DFT results

formula	space group	case	functional	remark	result
VWO5	Amm2	-	optB86b-vdW+SOC	-	D(E) averaged from about 0.2 eV below to about 0.2 eV above EF 0.351 states/eV per atom; largest single-site spin moment (m_max) 0.819 μB; maximum absolute m_orb over all atomic sites 0.025 μB
Ca2IrCdC	P4/mmm	on the lattice of Ca2IrAgC	SOGGA	-	D(E) averaged from about 0.2 eV below to about 0.2 eV above EF 0.433 states/eV per atom
TaZr2Se6	P-3m1	-	optB88-vdW	-	D(E) averaged from about 0.2 eV below to about 0.2 eV above EF 0.342 states/eV per atom
Ba2SnBiO6	Fm-3m	-	TPSS	-	D(E) averaged from about 0.2 eV below to about 0.2 eV above EF 0.112 states/eV per atom
HfRuRhGa	F-43m	+4.5% biaxial strain in the (001) plane	N12	-	D(E) averaged from about 0.2 eV below to about 0.2 eV above EF 0.196 states/eV per atom; average band velocity magnitude at EF 3.775 10⁵ m/s; elastic strain energy 62.84 meV/atom; average in-plane stress (σxx + σyy)/2 (tensile > 0) 14.54 GPa
Ir2PdMg3	Cmmm	-	LDA	-	D(E) averaged from about 0.2 eV below to about 0.2 eV above EF 0.461 states/eV per atom
Lu3SeS2	P-3m1	-	GGA-PBEsol	-	D(E) averaged from about 0.2 eV below to about 0.2 eV above EF 0.435 states/eV per atom; Voigt–Reuss–Hill shear modulus 44.22 GPa; VRH Young's modulus 116.2 GPa; stiffness matrix element C11 163.4 GPa; stiffness matrix element C12 56.03 GPa; stiffness matrix element C13 90.96 GPa
Mo3Rh	Pm-3n	-	r2SCAN+SOC	-	D(E) averaged from about 0.2 eV below to about 0.2 eV above EF 1.245 states/eV per atom
PdNiAuIn	Pmmm	-1% biaxial strain in the (001) plane	HSE03	-	D(E) averaged from about 0.2 eV below to about 0.2 eV above EF 0.193 states/eV per atom; elastic strain energy 1.904 meV/atom; average in-plane stress (σxx + σyy)/2 (tensile > 0) -2.105 GPa
Hf3TiRh2	P4mm	-0.75% biaxial strain in the (001) plane	GGA-PBEsol	-	D(E) averaged from about 0.2 eV below to about 0.2 eV above EF 0.675 states/eV per atom; elastic strain energy 1.365 meV/atom; average in-plane stress (σxx + σyy)/2 (tensile > 0) -1.614 GPa
antiperovskite Cr3GaN	Pm-3m	-	MS0	-	D(E) averaged from about 0.2 eV below to about 0.2 eV above EF 0.816 states/eV per atom
TiNbWAl	P4mm	-	r²SCAN	-	D(E) averaged from about 0.2 eV below to about 0.2 eV above EF 0.530 states/eV per atom; average band velocity magnitude at EF 2.757 10⁵ m/s; Drude plasma energy ħω_p averaged over directions 2.706 eV; free-carrier plasma energy in the ab plane 2.872 eV; bare c-axis plasma frequency ωp,c 2.340 eV; ρ0λ averaged over transport directions 23.26 10⁻¹⁶ Ω m²
SrScAu2Ga2	P-3m1	on the lattice of SrYAu2Ga2	LDA+U	-	D(E) averaged from about 0.2 eV below to about 0.2 eV above EF 0.479 states/eV per atom
BaAu3Ga	I4mm	on the lattice of BaAu3Si	HSE06	-	D(E) averaged from about 0.2 eV below to about 0.2 eV above EF 0.412 states/eV per atom
La3In2	Immm	-2.4% biaxial strain in the (010) plane	WC	-	D(E) averaged from about 0.2 eV below to about 0.2 eV above EF 0.930 states/eV per atom
In2NAs	P3m1	+3% biaxial strain in the (10-10) plane	rSCAN	-	D(E) averaged from about 0.2 eV below to about 0.2 eV above EF 0.179 states/eV per atom
TiGaSi	Cmcm	+1.6% uniaxial strain along [010]	r2SCAN+SOC	-	D(E) averaged from about 0.2 eV below to about 0.2 eV above EF 0.492 states/eV per atom; elastic strain energy 1.823 meV/atom; uniaxial stress (+ tensile, − compressive) 2.478 GPa
VRuAgZn	F-43m	-	r²SCAN	-	D(E) averaged from about 0.2 eV below to about 0.2 eV above EF 0.678 states/eV per atom; average band velocity magnitude at EF 3.174 10⁵ m/s; spin polarization P close to the Fermi level 30.22 %; largest single-site spin moment (m_max) 1.798 μB
SrCuIn3	I4mm	-	r²SCAN	-	D(E) averaged from about 0.2 eV below to about 0.2 eV above EF 0.356 states/eV per atom; Drude plasma energy ħω_p averaged over directions 5.886 eV; free-carrier plasma energy in the ab plane 5.962 eV; bare c-axis plasma frequency ωp,c 5.729 eV; ρ0λ averaged over transport directions 13.72 10⁻¹⁶ Ω m²; bulk resistivity × MFP, basal plane 13.17 10⁻¹⁶ Ω m²
MgAgAl	Cmcm	on the lattice of MgCuAl	HSE06	-	D(E) averaged from about 0.2 eV below to about 0.2 eV above EF 0.257 states/eV per atom
TaV3Zn2C2	P3m1	-	HSE06	-	D(E) averaged from about 0.2 eV below to about 0.2 eV above EF 0.196 states/eV per atom
Mg2NbRh4In	P4/mmm	-	WC	doubtful: the average over energy may be far from the value at the Fermi level itself, and can even change the other way	D(E) averaged from about 0.2 eV below to about 0.2 eV above EF 0.279 states/eV per atom
CuPtNiAl3	P4mm	-	rSCAN	-	D(E) averaged from about 0.2 eV below to about 0.2 eV above EF 0.277 states/eV per atom
Cu3Zn	P4/mmm	-	LDA (VWN)	-	D(E) averaged from about 0.2 eV below to about 0.2 eV above EF 0.294 states/eV per atom; average band velocity magnitude at EF 9.695 10⁵ m/s
NbMoRuC	P-6m2	-	optB88-vdW	-	D(E) averaged from about 0.2 eV below to about 0.2 eV above EF 0.649 states/eV per atom
V2CGe	P63/mmc	at 3 GPa	LDA	-	D(E) averaged from about 0.2 eV below to about 0.2 eV above EF 0.627 states/eV per atom
Mn (manganese)	R-3m	-2% biaxial strain in the (0001) plane	LDA	-	D(E) averaged from about 0.2 eV below to about 0.2 eV above EF 1.324 states/eV per atom; average band velocity magnitude at EF 3.232 10⁵ m/s; elastic strain energy 17.15 meV/atom; average in-plane stress (σxx + σyy)/2 (tensile > 0) -14.28 GPa
Ta2Se	P4/nmm	-	HSE12s+SOC	-	D(E) averaged from about 0.2 eV below to about 0.2 eV above EF 0.555 states/eV per atom
MoAs2 (molybdenum diarsenide)	C2/m	+6.75% shear strain between [001] and [010]	GGA-PBEsol	-	D(E) averaged from about 0.2 eV below to about 0.2 eV above EF 0.324 states/eV per atom; elastic strain energy 17.84 meV/atom; shear stress σs 5.064 GPa
ordered Si0.5Sn0.5	P3m1	-	vdW-DF-cx	-	D(E) averaged from about 0.2 eV below to about 0.2 eV above EF 0.198 states/eV per atom
TaRh3	P63/mmc	-	GGA-PBEsol	-	D(E) averaged from about 0.2 eV below to about 0.2 eV above EF 0.629 states/eV per atom
Nb2ZnC	P63/mmc	-1% biaxial strain in the (10-10) plane	SCAN+rVV10	-	D(E) averaged from about 0.2 eV below to about 0.2 eV above EF 0.331 states/eV per atom